Calculations on Zn2Au10Ga9Sb9 in P3 (far pair) with DFT (r2SCAN) yield a d_min(Zn–Zn) of 5.047 Å.
Calculations on Sc4ZnPt7 in P1 (close pair) with DFT (r2SCAN) yield a d_min(Zn–Zn) of 2.821 Å.